formula, space group, case, functional, total magnetic moment per atom [μB per atom]
Nb2TiVO8, Pmmm, -1.5% biaxial strain in the (001) plane, GGA-PBEsol, 0.15
NiAs-type CrSb, P63/mmc, at 10 GPa, r2SCAN+rVV10, 1.35
CdCoPO5, C2, -, r²SCAN, 0.17
Ta2TiVO8, Imm2, -, revTPSS, 0.25
WMo2VSe8, P-6m2, "+1.5% biaxial strain in the (0001) plane, other dimensions held", PBE+D3(BJ), 0.07
MnZnSe2, C2/m, -1% biaxial strain in the (001) plane, GGA-PBEsol, 0.00
Ba2PbRuO6, C2/m, -, revTPSS, 0.19
Co2Ti2O7, Fdd2, -, PBE+U, 0.00